First-principles data

Compound & Symmetry & Theory & Mean Si–neighbor distance (8 nearest neighbors) [angstrom] & Mean Ga–neighbor distance (8 nearest neighbors) [angstrom] \\
\hline
Sc₄Ga₇Si & No. 8 & r2SCAN meta-GGA & 2.861 & 2.845 \\